transition-state theory on rev-vdW-DF2//r2SCAN+rVV10 (no better than guessing on published processes) predicts that the initial uptake of Mo(CO)6 after the inhibitor hexafluoroacetylacetone (enol) (100 Pa; a layer with a one-molecule gap in each cell wherever it stays) on Mo(110) (bare) against a-Si3N4 terminated by NH2 at 4.3 per nm² and NH at 4.3 per nm² (at 10 Pa precursor) (remark: this method missed its lab check on sticking probabilities; first steps on ideal surfaces, not a film's selectivity; one patch of a glass that a learned potential made; the slab has a lower form; this approach missed its lab check on selectivity; uptake on Mo(110) is rough) has a log10 of the uptake rate ratio of Mo(110) to Si3N4 at 150 °C of 12.9, a log10 of the uptake rate ratio of Mo(110) to Si3N4 at 250 °C of 10.0 and a log10 of the uptake rate ratio of Mo(110) to Si3N4 at 350 °C of 8.0.